With r2SCAN-D4//ωB97X-D3(BJ), we obtain for the gas-phase ion-pair formation e⁻ + La(NH2)(OEt)2 → La(NH2)(OEt)⁺ + OEt⁻ + e⁻ (remark: not checked against measurements) a thermochemical threshold at 0 K of 7.65 eV. With PBE0-D3(BJ)//ωB97X-D3(BJ), we obtain for the gas-phase dissociative ionization e⁻ + BBr3(NHMe2) → BBr3⁺ + HNMe2 + 2 e⁻ (remark: not checked against measurements) a thermochemical threshold at 0 K of 11.67 eV. Calculations on the gas-phase dissociative ionization e⁻ + AlMe2(NHtBu) → AlMe2⁺ + NHtBu + 2 e⁻ with CCSD(T)//ωB97X-D3(BJ) (remark: not checked against measurements) yield a thermochemical threshold at 0 K of 10.61 eV. With B2GP-PLYP-D3(BJ)//ωB97X-D3(BJ), we obtain for the gas-phase dissociative ionization e⁻ + CoCp(CO)(SMe2) → CoCp(SMe2) + CO⁺ + 2 e⁻ (remark: not checked against measurements; a ground state's spin is unsure) a thermochemical threshold at 0 K of 16.24 eV. Calculations on the gas-phase dissociative electron attachment e⁻ + Hf(OMe)4(OMe2) → Hf(OMe)4⁻ + Me2O with ωB97M-V//ωB97X-D3(BJ) (remark: not checked against measurements) yield a thermochemical threshold at 0 K of 1.28 eV. With r2SCAN-D4//ωB97X-D3(BJ), we obtain for the gas-phase dissociative electron attachment e⁻ + La(NMe2)2(OH) → La(NMe2)2⁻ + OH (remark: not checked against measurements) a thermochemical threshold at 0 K of 4.57 eV. Calculations on the gas-phase dissociative ionization e⁻ + Mg(OH)(hfac) → Mg(OH)⁺ + hfac + 2 e⁻ (hfac: hexafluoroacetylacetonato) with ωB97M-V//ωB97X-D3(BJ) (remark: not checked against measurements) yield a thermochemical threshold at 0 K of 12.74 eV. With PBE0-D3(BJ)//ωB97X-D3(BJ), we obtain for the gas-phase dissociative ionization e⁻ + BMe2(NiPr2) → BMe2⁺ + NiPr2 + 2 e⁻ (remark: not checked against measurements) a thermochemical threshold at 0 K of 10.98 eV.